DFT results

| Compound | Symmetry | Method | Average volume per atom [Å³/atom] |
|---|---|---|---|
| tetragonal ScCu2 | I4/mmm, No. 139 | r2SCAN+rVV10 | 14.7 |
| TaO2(OCN) | P21 | DFT (r2SCAN) | 15.0 |
| cubic Lu2IrPd | Fm-3m, No. 225 | DFT (PBEsol) | 18.7 |
| Ta3ReTc2 | Cmmm | DFT (r2SCAN) | 16.0 |